According to r²SCAN+rVV10, triclinic C4H12F3FeN2O4S (space group P-1) has an elastic constant (C45) of -0.1 GPa, an elastic constant (C46) of 0.9 GPa and an elastic constant (C56) of 0.3 GPa.